A neutral Nb vacancy in A15 Nb3Ga [Pm-3n] (Nb-rich) was studied in DFT (r2SCAN), where its defect formation energy equals 1.76 eV.
Within DFT (r2SCAN), the (01-12) surface of CaCu2F9 [P321] (ending in CuF2 over F, from the bulk band edges) (remark: The electron affinity lies outside the usual range, so it may be wrong) is found to have a CBM depth below vacuum of 9.03 eV.